Calculated properties

* zinc-blende SiGe (F-43m), B on Si's site next to interstitial O, an ordered alloy, charge -1, C1 but nearly Cs symmetry, atom: the defect's O, with 1 Si and 1 Ge as neighbours: r²SCAN (remark: the structure may be metastable in r2SCAN) ∠Si–O–Ge 147 °